Computed values

Formula  Case  Theory  Remark  log10 of the reaction probability per impingement at T = 250 °C
bare Mo(110) slab  reaction AlCl3 → AlCl* + Cl* + Cl*, 1.12 nm² supercell, gas pressure 10 Pa  transition-state theory on rev-vdW-DF2//r2SCAN+rVV10  this method missed its lab check on sticking probabilities; an upper limit; no saddle was found  0.0
pristine TiN(100)  reaction [C6H6N]* + InMe3 → Me* + [C6H6N]InMe2 (InMe3 = trimethylindium) at a full inhibitor layer of aniline (bound by aniline → C6H6N* + ½ H2; 4.5 per nm²), 1.78 nm² supercell, gas pressure 10 Pa  transition-state theory on optB88-vdW//r2SCAN+rVV10  not checked against measurements; no saddle was found; the products lie above the transition state; with estimated vibrations  -18.0